{"compound": "Sc₂Au₂Al", "space_group": "P4/mbm", "method": "r2SCAN", "plasma frequency ωp [eV]": 4.17, "r.m.s. Fermi speed [×10⁵ m/s]": 4.54, "product of electrical resistivity ρ and carrier mean free path λ [×10⁻¹⁶ Ω m²]": 13.9, "lowest free-carrier plasma energy [eV]": 3.16, "maximum plasma energy ħω_p [eV]": 5.66, "ρ × λ (best axis) [×10⁻¹⁶ Ω m²]": 8.22}
{"compound": "Sc₆SiSe₂S₃", "space_group": "C2/m", "method": "r2SCAN", "plasma frequency ωp [eV]": 3.80, "r.m.s. Fermi speed [×10⁵ m/s]": 4.90, "product of electrical resistivity ρ and carrier mean free path λ [×10⁻¹⁶ Ω m²]": 17.9, "lowest free-carrier plasma energy [eV]": 3.50, "maximum plasma energy ħω_p [eV]": 4.19, "ρ × λ (best axis) [×10⁻¹⁶ Ω m²]": 15.3}
{"compound": "Co3Zn2", "space_group": "R-3m", "method": "r2SCAN", "plasma frequency ωp [eV]": 4.27, "r.m.s. Fermi speed [×10⁵ m/s]": 3.86, "product of electrical resistivity ρ and carrier mean free path λ [×10⁻¹⁶ Ω m²]": 11.4, "lowest free-carrier plasma energy [eV]": 4.27, "maximum plasma energy ħω_p [eV]": 4.28, "ρ × λ (best axis) [×10⁻¹⁶ Ω m²]": 11.0}
{"compound": "Ca₃Ge₃Si", "space_group": "C2/m", "method": "r2SCAN", "plasma frequency ωp [eV]": 2.29, "r.m.s. Fermi speed [×10⁵ m/s]": 3.44, "product of electrical resistivity ρ and carrier mean free path λ [×10⁻¹⁶ Ω m²]": 36.5, "lowest free-carrier plasma energy [eV]": 1.63, "maximum plasma energy ħω_p [eV]": 2.99, "ρ × λ (best axis) [×10⁻¹⁶ Ω m²]": 22.9}